{"formula": "C2H3Cl → CHCl + CH2 (gas phase)", "case": "parent molecule: chloroethylene", "xc": "ωB97M-V//ωB97X-D3(BJ)", "remark": "not checked against measurements; a ground state's spin is unsure", "bond dissociation energy (BDE) at 0 K [eV]": 7.02}
{"formula": "HfO2 in the tetragonal P42/nmc structure with Sc replacing 12.5% of the cations and F replacing 6.25% of the anions", "case": "zero stress, one Hf28Sc4O60F4 special quasirandom structure (SQS)", "xc": "r2SCAN+rVV10", "remark": "not checked against measurements; the tetragonal cell is distorted, and is tetragonal only on average", "average ion-clamped dielectric constant ε∞": 4.58}
{"formula": "wurtzite Al0.67Sc0.33N co-doped with Zn (2.08% of cation sites) and Hf (2.08% of cation sites)", "case": "zero stress, one Al30Sc16HfZnN48 special quasirandom structure (SQS), single-domain", "xc": "PBEsol", "remark": "not checked against measurements", "C11 [GPa]": 290, "C12 [GPa]": 150, "C13 [GPa]": 133, "C33 [GPa]": 177, "C44 [GPa]": 95}
{"formula": "bare W(110)", "case": "inhibitor layer of CF3COOH (bound by CF3COOH → C2OF3* + O* + ½ H2), 1.48 nm² cell", "xc": "optB88-vdW//r2SCAN+rVV10", "remark": "r2SCAN+rVV10 missed its lab check on layers' densities and losses; the first product reacted further", "reaction energy per additional molecule on increasing the coverage from 0 to 0.7 nm⁻² [eV]": -4.12, "reaction energy per additional molecule on increasing the coverage from 0.7 to 1.3 nm⁻² [eV]": -4.25, "reaction energy per additional molecule on increasing the coverage from 1.3 to 2 nm⁻² [eV]": -4.06, "reaction energy per additional molecule on increasing the coverage from 2 to 2.7 nm⁻² [eV]": -3.39, "reaction energy per additional molecule on increasing the coverage from 2.7 to 3.4 nm⁻² [eV]": -3.30, "reaction energy per additional molecule on increasing the coverage from 3.4 to 4 nm⁻² [eV]": -2.03}